compound & system & functional & remark & result \\
\hline
amorphous InGaZnO4 of low density (4.75 g/cm³) & Ga atom (bonded to 4 O at 1.83 to 1.91 Å), defect-free, quenched sample 7 & r2SCAN & such values missed their lab check; a learned potential made the glass & quadrupole coupling C_Q of ⁷¹Ga 18.0 MHz; field-gradient asymmetry η 0.67 \\
amorphous Ga2O3 & Ga atom (bonded to 5 O; 3.42 Å from the defect) at an O vacancy holding one H (charge -1; as H on metal; the missing O was bonded to 3 Ga; nearest metals Ga at 1.6 Å, Ga at 1.6 Å, Ga at 2.1 Å, Ga at 3.3 Å and Ga at 3.4 Å) & HSE06 on r²SCAN geometries & such values missed their lab check; a learned potential made the glass; metals trap two of the electrons, and in HSE06 such forms are almost never as stable as charge +1 & quadrupole coupling C_Q of ⁷¹Ga 6.2 MHz \\
amorphous In-Ga-O with In:Ga = 1:1 & Ga atom (bonded to 4 O at 1.82 to 1.90 Å) (the lower in coupling of 2 such), defect-free, quenched sample 4 & HSE06 on r²SCAN geometries & such values missed their lab check; a learned potential made the glass & quadrupole coupling C_Q of ⁷¹Ga -18.3 MHz \\
amorphous Ga-Zn-O with Ga:Zn = 2:1 & Ga atom (bonded to 4 O; 3.44 Å from the defect) at an O vacancy (charge 0; the missing O was bonded to 2 Ga and 2 Zn; nearest metals Ga at 1.4 Å, Ga at 1.6 Å, Zn at 2.1 Å, Zn at 2.6 Å and Ga at 3.4 Å) & r2SCAN & such values missed their lab check; a learned potential made the glass; the sign means little, as η is near 1 & quadrupole coupling C_Q of ⁷¹Ga -8.6 MHz; field-gradient asymmetry η 0.91 \\
a-InGaZnO (In:Ga:Zn = 4:2:3) & Ga atom (bonded to 4 O at 1.84 to 1.91 Å), defect-free, quenched sample 2 & LAK on r²SCAN geometries & such values missed their lab check; a learned potential made the glass & quadrupole coupling C_Q of ⁷¹Ga 18.3 MHz \\
amorphous In-Ga-Zn oxide (In:Ga:Zn = 1:3:6) & Ga atom (bonded to 4 O at 1.80 to 1.87 Å) (the 4th highest in coupling of 4 such), defect-free, quenched sample 3 & r²SCAN with semicore states & such values missed their lab check; a learned potential made the glass & quadrupole coupling C_Q of ⁷¹Ga 12.5 MHz \\
amorphous Ga-Zn oxide (Ga:Zn = 1:1) & Ga atom (bonded to 4 O; 2.24 Å from the defect) at interstitial H (charge -1; as H on metal; nearest metals Zn at 1.6 Å, Ga at 2.2 Å, Ga at 2.4 Å, Ga at 2.9 Å and Ga at 3.0 Å) & HSE06 on r²SCAN geometries & such values missed their lab check; a learned potential made the glass; usually not the lowest form at this charge; the sign means little, as η is near 1 & quadrupole coupling C_Q of ⁷¹Ga -23.5 MHz \\
amorphous In-Ga-Zn oxide (In:Ga:Zn = 3:2:1) & Ga atom (bonded to 6 O at 1.92 to 2.17 Å), defect-free, quenched sample 2 & LAK on r²SCAN geometries & such values missed their lab check; a learned potential made the glass & quadrupole coupling C_Q of ⁷¹Ga -6.8 MHz \\
a-InGaZnO (In:Ga:Zn = 1:2:1) & Ga atom (bonded to 5 O; 3.15 Å from the defect) at an O vacancy holding one H (charge -1; as H on metal; the missing O was bonded to 3 Ga; nearest metals Ga at 1.4 Å, Zn at 2.0 Å, Ga at 2.3 Å, Zn at 3.0 Å and Ga at 3.2 Å) & LAK on r²SCAN geometries & such values missed their lab check; a learned potential made the glass; metals trap two of the electrons, and in HSE06 such forms are almost never as stable as charge +1 & quadrupole coupling C_Q of ⁷¹Ga 26.8 MHz \\
amorphous In-Ga-O with In:Ga = 1:5 & Ga atom (bonded to 4 O; 3.16 Å from the defect) at an O vacancy (charge +2; the missing O was bonded to 3 Ga; nearest metals Ga at 1.7 Å, Ga at 2.1 Å, Ga at 2.2 Å, Ga at 2.4 Å and Ga at 3.2 Å) & HSE06 on r²SCAN geometries & such values missed their lab check; a learned potential made the glass; the sign means little, as η is near 1 & quadrupole coupling C_Q of ⁷¹Ga 35.6 MHz \\
a-InGaZnO (In:Ga:Zn = 1:4:1) & Ga atom (bonded to 4 O; 2.82 Å from the defect) at interstitial H (charge +1; as a hydroxyl; nearest metals In at 2.4 Å, Ga at 2.5 Å, Ga at 2.6 Å, Ga at 2.8 Å and Ga at 3.0 Å) & r2SCAN & such values missed their lab check; a learned potential made the glass & quadrupole coupling C_Q of ⁷¹Ga -17.5 MHz; field-gradient asymmetry η 0.47 \\
amorphous Ga-Zn-O with Ga:Zn = 5:1 & Ga atom (bonded to 5 O; 3.72 Å from the defect) at an O vacancy holding two H (charge 0; as two H on metals; the missing O was bonded to 3 Ga; nearest metals Ga at 1.6 Å, Ga at 2.0 Å, Ga at 2.1 Å, Ga at 3.5 Å and Ga at 3.5 Å) & r2SCAN & such values missed their lab check; a learned potential made the glass & quadrupole coupling C_Q of ⁷¹Ga 11.9 MHz; field-gradient asymmetry η 0.76 \\
a-InGaZnO (In:Ga:Zn = 2:3:1) & Ga atom (bonded to 4 O; 3.98 Å from the defect) at interstitial H (charge -1; as H on metal; nearest metals Ga at 1.8 Å, In at 2.0 Å, Ga at 2.8 Å, Ga at 3.0 Å and Ga at 3.2 Å) & LAK on r²SCAN geometries & such values missed their lab check; a learned potential made the glass; usually not the lowest form at this charge & quadrupole coupling C_Q of ⁷¹Ga -28.4 MHz \\
amorphous In-Ga-Zn oxide (In:Ga:Zn = 5:1:3) & Ga atom (bonded to 4 O at 1.85 to 1.93 Å), defect-free, quenched sample 2 & HSE06 on r²SCAN geometries & such values missed their lab check; a learned potential made the glass & quadrupole coupling C_Q of ⁷¹Ga -11.3 MHz \\
amorphous Ga-Zn oxide (Ga:Zn = 1:2) & Ga atom (bonded to 4 O; to 5 O without the defect; 2.59 Å from the defect) at interstitial H (charge -1; as a hydroxyl; nearest metals Zn at 2.3 Å, Zn at 2.4 Å, Ga at 2.6 Å, Ga at 2.6 Å and Ga at 2.9 Å) & r2SCAN & such values missed their lab check; a learned potential made the glass; metals trap two of the electrons, and in HSE06 such forms are almost never as stable as charge +1 & quadrupole coupling C_Q of ⁷¹Ga -12.8 MHz; field-gradient asymmetry η 0.62 \\
a-InGaZnO (In:Ga:Zn = 1:3:2) & Ga atom (bonded to 4 O; 3.20 Å from the defect) at an O vacancy holding one H (charge +1; as H on metal; the missing O was bonded to 2 Ga and 1 Zn; nearest metals Ga at 2.0 Å, Ga at 2.0 Å, Zn at 2.9 Å, Ga at 3.2 Å and Ga at 3.3 Å) & LAK on r²SCAN geometries & such values missed their lab check; a learned potential made the glass & quadrupole coupling C_Q of ⁷¹Ga 20.6 MHz \\
amorphous In-Ga-Zn oxide (In:Ga:Zn = 1:1:2) & Ga atom (bonded to 4 O; 3.87 Å from the defect) at an O vacancy (charge +2; the missing O was bonded to 1 In, 1 Ga and 2 Zn; nearest metals Zn at 2.4 Å, In at 2.5 Å, Zn at 2.7 Å, Zn at 2.9 Å and Ga at 3.0 Å) & HSE06 on r²SCAN geometries & such values missed their lab check; a learned potential made the glass; includes a lasting rearrangement of the glass; the sign means little, as η is near 1 & quadrupole coupling C_Q of ⁷¹Ga 15.2 MHz \\
a-InGaZnO (In:Ga:Zn = 10:1:1) & Ga atom (bonded to 4 O; 2.74 Å from the defect) at interstitial H (charge +1; as a hydroxyl; nearest metals In at 2.5 Å, In at 2.7 Å, Ga at 2.7 Å, In at 2.8 Å and In at 2.9 Å) & r2SCAN & such values missed their lab check; a learned potential made the glass; includes a lasting rearrangement of the glass & quadrupole coupling C_Q of ⁷¹Ga -15.1 MHz; field-gradient asymmetry η 0.84 \\
amorphous In-Ga oxide (In:Ga = 3:1) & Ga atom (bonded to 4 O; 2.95 Å from the defect) at interstitial H (charge +1; as a hydroxyl; nearest metals Ga at 2.5 Å, In at 2.7 Å, Ga at 2.9 Å, Ga at 3.2 Å and In at 3.2 Å) & LAK on r²SCAN geometries & such values missed their lab check; a learned potential made the glass & quadrupole coupling C_Q of ⁷¹Ga 20.3 MHz \\
amorphous In-Ga-Zn oxide (In:Ga:Zn = 2:1:1) & Ga atom (bonded to 5 O at 1.89 to 1.96 Å), defect-free, quenched sample 2 & HSE06 on r²SCAN geometries & such values missed their lab check; a learned potential made the glass & quadrupole coupling C_Q of ⁷¹Ga 13.1 MHz \\